Simulation summary

Q: What does WC give for AlB2-type VB2 (P6/mmm)?
A: The density of states within about 0.4 eV of the Fermi energy is 0.388 states/eV per atom.

Task: estimate the DFT (PBEsol) result for Co$_{2}$NiSi$_{6}$ (#164).
Answer: density of states within about 0.2 eV of the Fermi energy 0.238 states/eV per atom

Q: What does DFT (PBE) give for Ti6AlInN2 (P4/mmm)?
A: The density of states within about 0.4 eV of the Fermi energy is 0.981 states/eV per atom and the ΔE$_{mix}$ vs. Pm-3m Ti$_{3}$AlN and Pm-3m Ti$_{3}$InN is 0.085 meV/atom.

Q: What does SevenNet-l3i5 (machine-learned potential) give for a neutral Sb-on-Sc antisite in a sheet of ScSbSeTe2 (35-atom cell, from the pure elements)?
A: The ΔE$_{f}$ is 2.57 eV.